First-principles data

- monoclinic GaAlO3 (space group C2/m): r2SCAN with independent particles and HSE06's gap Abbe number 58.1
- Cs2LiAlCl6 (space group No. 225), gap: HSE06, wavelength: 589, thickness: 500: an independent-particle absorption spectrum (r2SCAN+rVV10, shifted to HSE06's gap) Abbe number 50.0